[r²SCAN+rVV10] tungsten hexafluoride [#62], (2 0 1) surface: surface formation energy = 0.14 J m⁻²
[r2SCAN meta-GGA] CaEuTbNbO₆ [#2], (1 1 -2) surface: surface formation energy = 1.16 J m⁻²
[r²SCAN+rVV10] Zr2NiAs [P21/m], (100) surface, no spin: surface formation energy = 2.03 J m⁻²
[r2SCAN meta-GGA] β-Si3N4 [P63/m], (11-20) surface: surface formation energy = 2.16 J m⁻²; vs observed: Si3N4 (phase not stated): mean surface energy 1.8 J/m² (clean powder surface)
[r2SCAN meta-GGA] AgZnGaS₃ [#8], (0 1 0) surface: surface formation energy = 0.41 J m⁻²
[r2SCAN meta-GGA] Zr2NiAl3 [R-3m], (12-32) surface: surface formation energy = 2.04 J m⁻²
[r2SCAN meta-GGA] YbNi₄Cd [#216], (1 0 0) surface: surface formation energy = 1.81 J m⁻²
[r2SCAN meta-GGA] Fe₆RhSi [#123], (1 1 3) surface: surface formation energy = 2.26 J m⁻²
[r²SCAN+rVV10] thortveitite-type scandium pyrogermanate, (1 1 1) surface: surface formation energy = 1.28 J m⁻²
[r2SCAN meta-GGA] Pr₂Dy₃Si₄ [#14], (1 1 -3) surface: surface formation energy = 1.17 J m⁻²
[r2SCAN meta-GGA] RbInW₂O₈ [#164], (0001) surface: surface formation energy = 0.23 J m⁻²
[r2SCAN meta-GGA] potassium tetraperoxotantalate [#121], (1 0 1) surface: surface formation energy = 0.35 J m⁻²
[r2SCAN meta-GGA] Ti₄Al₂ON [#164], (0001) surface: surface formation energy = 1.86 J m⁻²
[r2SCAN meta-GGA] HoCoSi₂ [#63], (1 0 1) surface, spin-restricted: surface formation energy = 1.71 J m⁻²
[r²SCAN+rVV10] TlIn5S6 [P21/m], (001) surface: surface formation energy = 0.40 J m⁻²
[r2SCAN meta-GGA] Fe₈Co₂Si [#12], (1 1 2) surface: surface formation energy = 2.40 J m⁻²
[r2SCAN meta-GGA] Nb3Mo3SnGe [R3], (10-10) surface: surface formation energy = 2.41 J m⁻²
[r2SCAN meta-GGA] BaZnSbF [#129], (1 0 0) surface: surface formation energy = 0.54 J m⁻²
[r2SCAN meta-GGA] La2Pd4Cu3 [Cmce], (130) surface: surface formation energy = 1.20 J m⁻²
[r2SCAN meta-GGA] SrPbO₂ [#15], (1 1 -2) surface: surface formation energy = 0.45 J m⁻²
[r²SCAN+rVV10] C15 KBi₂, (3 3 1) surface: surface formation energy = 0.34 J m⁻²
[r2SCAN meta-GGA] LaTi₄N₆ [#63], (1 3 0) surface: surface formation energy = 1.05 J m⁻²
[r2SCAN meta-GGA] La₃Al₂ [#71], (0 1 3) surface: surface formation energy = 0.93 J m⁻²
[r2SCAN meta-GGA] RaTi₂O₅ [#5], (0 1 0) surface: surface formation energy = 0.86 J m⁻²
[r2SCAN meta-GGA] Cu₂InGaO₄ [#164], (11-20) surface: surface formation energy = 0.86 J m⁻²
[r²SCAN+rVV10] In₅Bi₂Te [#8], (0 1 0) surface: surface formation energy = 0.45 J m⁻²
[r2SCAN meta-GGA] La₂GeS [#141], (0 0 1) surface: surface formation energy = 0.64 J m⁻²
[r²SCAN+U] Ni₄TiGeO₈ [#216], (1 0 0) surface: surface formation energy = 1.60 J m⁻²
[r2SCAN meta-GGA] ScW₂ [#227], (1 0 0) surface: surface formation energy = 2.58 J m⁻²
[r2SCAN meta-GGA] HfTa3N4 [Pm-3m], (110) surface (remark: perhaps lowered by a distortion): surface formation energy = 1.80 J m⁻²
[r²SCAN+rVV10] antimony(III) telluride [#62], (2 0 1) surface: surface formation energy = 0.23 J m⁻²
[DFT (PBEsol)] Ti3AlN [Pm-3m], (100) surface: surface formation energy = 1.91 J m⁻²